First-principles data

When interstitial Au in ceria (CeO2) [Fm-3m] (with the pure elements as reservoirs) is calculated with r2SCAN with HSE06 band edges (remark: a lower state may be missing; not checked against measurements), the formation energy ΔE_f with the Fermi level at the center of the bandgap is 4.54 eV and the thermodynamically stable charge state at E_F = E_VBM + E_g/2 is 1 e.

When the B_Se defect in antimonselite (antimony selenide) (at the 4c position, 5 × Sb at ⟨d⟩ = 3.00 Å, Δμ = 0 for every species exchanged, relative to its elemental phase) is calculated with HSE (remark: not checked against measurements), the formation energy ΔE_f with the Fermi level at the center of the bandgap is 1.74 eV, the thermodynamically stable charge state at E_F = E_VBM + E_g/2 is 3 e, the defect formation energy ΔH_D,q (q = +3, E_F = E_V) is -0.42 eV, the defect formation energy ΔH_D,q (q = +1, E_F = E_V) is 1.54 eV and the defect formation energy ΔH_D,q (q = -3, E_F = E_V) is 5.84 eV.

We ran rev-vdW-DF2 with HSE06 band edges on the Be_Cd defect in wurtzite cadmium sulfide [P6_3mc, hexagonal] (using elemental reference phases for the atomic chemical potentials) (remark: not checked against measurements) and found that its formation energy ΔE_f with the Fermi level at the center of the bandgap is -0.67 eV and its thermodynamically stable charge state at E_F = E_VBM + E_g/2 is 0.00 e.

When the Na_Si defect in zircon-type hafnium silicate (using elemental reference phases for the atomic chemical potentials) is calculated with r2SCAN with HSE06 band edges (remark: not converged with the cell's size; an unsure finite-size correction; not checked against measurements), the formation energy ΔE_f with the Fermi level at the center of the bandgap is 8.24 eV and the thermodynamically stable charge state at E_F = E_VBM + E_g/2 is -3 e.

We ran r2SCAN+rVV10 with HSE06 band edges on the Be_Al defect in ordered AlSb0.5As0.5 [P-4m2, tetragonal] (ordered compound, μ_i set to the pure elements) (remark: not checked against measurements) and found that its formation energy ΔE_f with the Fermi level at the center of the bandgap is 0.89 eV and its thermodynamically stable charge state at E_F = E_VBM + E_g/2 is -1 e.

We ran rev-vdW-DF2 with HSE06 band edges on the C_Zn defect in zinc-blende ZnS (using elemental reference phases for the atomic chemical potentials) (remark: not checked against measurements) and found that its formation energy ΔE_f with the Fermi level at the center of the bandgap is 6.25 eV and its thermodynamically stable charge state at E_F = E_VBM + E_g/2 is 1 e.

We ran rev-vdW-DF2 with HSE06 band edges on C on Al's site in InAl3As4 [P-43m] (an ordered alloy, with the pure elements as reservoirs) (remark: not checked against measurements) and found that its formation energy ΔE_f with the Fermi level at the center of the bandgap is 5.01 eV and its thermodynamically stable charge state at E_F = E_VBM + E_g/2 is 1 e.

We ran rev-vdW-DF2 with HSE06 band edges on the Ba_Al defect in ordered Ga0.75Al0.25P [P-43m, cubic] (ordered compound, μ_i set to the pure elements) (remark: not converged with the cell's size; not checked against measurements) and found that its formation energy ΔE_f with the Fermi level at the center of the bandgap is 2.76 eV and its thermodynamically stable charge state at E_F = E_VBM + E_g/2 is -1 e.

When the Au_Mo defect in 2H-molybdenum diselenide (using elemental reference phases for the atomic chemical potentials) is calculated with r2SCAN+rVV10 with HSE06 band edges (remark: not checked against measurements), the formation energy ΔE_f with the Fermi level at the center of the bandgap is 5.61 eV and the thermodynamically stable charge state at E_F = E_VBM + E_g/2 is 0.00 e.

We ran r2SCAN with HSE06 band edges on Ge on S's site in Zn4SeS3 [P-43m] (an ordered alloy, in the growth that favours it most, with chemical potentials relative to the elements of 0 eV for Ge and -1.97 eV for S) (remark: not checked against measurements) and found that its formation energy ΔE_f with the Fermi level at the center of the bandgap is 2.27 eV.

When the C_O defect in cubic strontium titanate [Pm-3m, cubic] (using elemental reference phases for the atomic chemical potentials) is calculated with HSE (remark: an unsure finite-size correction; not checked against measurements), the formation energy ΔE_f with the Fermi level at the center of the bandgap is 1.66 eV, the thermodynamically stable charge state at E_F = E_VBM + E_g/2 is 6 e and the defect formation energy ΔH_D,q (q = +6, E_F = E_V) is -8.34 eV.

When the Pt_B defect in c-boron arsenide (using elemental reference phases for the atomic chemical potentials) is calculated with HSE (remark: a hybrid suits this metal reservoir poorly; not checked against measurements), the formation energy ΔE_f with the Fermi level at the center of the bandgap is 2.70 eV, the thermodynamically stable charge state at E_F = E_VBM + E_g/2 is 0.00 e, the defect formation energy ΔH_D,q (q = +1, E_F = E_V) is 2.14 eV, the defect formation energy ΔH_D,q (q = 0, E_F = E_V) is 2.70 eV and the defect formation energy ΔH_D,q (q = -1, E_F = E_V) is 3.90 eV.

When O on Te's site in Bi3SbTe6 [R-3m] (an ordered alloy, on the 6c site with 3 Bi neighbours at a mean 3.07 Å, with the pure elements as reservoirs) is calculated with rev-vdW-DF2 with HSE06 band edges (remark: a lower state may be missing; not checked against measurements), the formation energy ΔE_f with the Fermi level at the center of the bandgap is -0.73 eV and the thermodynamically stable charge state at E_F = E_VBM + E_g/2 is 0.00 e.

We ran r2SCAN+rVV10 with HSE06 band edges on the Li_In defect in indium antimonide-I (using elemental reference phases for the atomic chemical potentials) (remark: an unsure finite-size correction; not checked against measurements) and found that its formation energy ΔE_f with the Fermi level at the center of the bandgap is 0.87 eV and its thermodynamically stable charge state at E_F = E_VBM + E_g/2 is -2 e.

We ran rev-vdW-DF2 with HSE06 band edges on the Pd_i defect in 1T-hafnium disulfide [P-3m1, trigonal] (using elemental reference phases for the atomic chemical potentials) (remark: a lower state may be missing; not checked against measurements) and found that its formation energy ΔE_f with the Fermi level at the center of the bandgap is 0.09 eV and its thermodynamically stable charge state at E_F = E_VBM + E_g/2 is 0.00 e.

We ran r2SCAN with HSE06 band edges on Ba on Zn's site in MgZn3Se4 [P-43m] (an ordered alloy, with the pure elements as reservoirs) (remark: not converged with the cell's size; not checked against measurements) and found that its formation energy ΔE_f with the Fermi level at the center of the bandgap is -1.10 eV and its thermodynamically stable charge state at E_F = E_VBM + E_g/2 is 0.00 e.

When the Ge_Mg defect in ordered Mg0.125Zn0.875Se [F-43m, cubic] (ordered compound, μ_i set to the pure elements) is calculated with HSE (remark: not checked against measurements), the formation energy ΔE_f with the Fermi level at the center of the bandgap is 3.34 eV, the thermodynamically stable charge state at E_F = E_VBM + E_g/2 is 1 e, the defect formation energy ΔH_D,q (q = +2, E_F = E_V) is 0.84 eV, the defect formation energy ΔH_D,q (q = +1, E_F = E_V) is 2.09 eV and the defect formation energy ΔH_D,q (q = 0, E_F = E_V) is 3.60 eV.

When interstitial Pt in Al4Sb3As [P-43m] (an ordered alloy, with the pure elements as reservoirs) is calculated with rev-vdW-DF2 with HSE06 band edges (remark: a lower state may be missing; not checked against measurements), the formation energy ΔE_f with the Fermi level at the center of the bandgap is 0.82 eV and the thermodynamically stable charge state at E_F = E_VBM + E_g/2 is 0.00 e.

We ran r2SCAN with HSE06 band edges on the Pd_i defect in rhombohedral perovskite lanthanum aluminate (using elemental reference phases for the atomic chemical potentials) (remark: a lower state may be missing; not checked against measurements) and found that its formation energy ΔE_f with the Fermi level at the center of the bandgap is 6.71 eV and its thermodynamically stable charge state at E_F = E_VBM + E_g/2 is 2 e.

When the Ir_Ga defect in ordered Ga0.875Al0.125As [F-43m, cubic] (atomically ordered alloy, substitution at the 4a Wyckoff site, 4 neighbouring As atoms, average site–As distance 2.46 Å, atoms exchanged with the pure elements) is calculated with HSE (remark: a hybrid suits this metal reservoir poorly; not checked against measurements), the formation energy ΔE_f with the Fermi level at the center of the bandgap is 2.42 eV, the thermodynamically stable charge state at E_F = E_VBM + E_g/2 is 0.00 e, the defect formation energy ΔH_D,q (q = +2, E_F = E_V) is 1.66 eV, the defect formation energy ΔH_D,q (q = +1, E_F = E_V) is 1.77 eV, the defect formation energy ΔH_D,q (q = 0, E_F = E_V) is 2.42 eV and the defect formation energy ΔH_D,q (q = -1, E_F = E_V) is 3.37 eV.

When Te on Se's site in rock-salt PbSe [Fm-3m] (with the pure elements as reservoirs) is calculated with rev-vdW-DF2 with HSE06 band edges (remark: not checked against measurements), the formation energy ΔE_f with the Fermi level at the center of the bandgap is 0.52 eV and the thermodynamically stable charge state at E_F = E_VBM + E_g/2 is 0.00 e.

When the Co_i defect in zircon-type ZrSiO4 (using elemental reference phases for the atomic chemical potentials) is calculated with rev-vdW-DF2 with HSE06 band edges (remark: a lower state may be missing; not checked against measurements), the formation energy ΔE_f with the Fermi level at the center of the bandgap is 3.14 eV and the thermodynamically stable charge state at E_F = E_VBM + E_g/2 is 1 e.

We ran rev-vdW-DF2 with HSE06 band edges on the N_i defect in rhombohedral bismuth selenide [R-3m, rhombohedral] (using elemental reference phases for the atomic chemical potentials) (remark: a lower state may be missing; not checked against measurements) and found that its formation energy ΔE_f with the Fermi level at the center of the bandgap is 2.78 eV and its thermodynamically stable charge state at E_F = E_VBM + E_g/2 is -1 e.

We ran rev-vdW-DF2 with HSE06 band edges on the Ta_i defect in ordered AlSb0.125As0.875 [F-43m, cubic] (ordered compound, μ_i set to the pure elements) (remark: a lower state may be missing; not checked against measurements) and found that its formation energy ΔE_f with the Fermi level at the center of the bandgap is 3.48 eV and its thermodynamically stable charge state at E_F = E_VBM + E_g/2 is 1 e.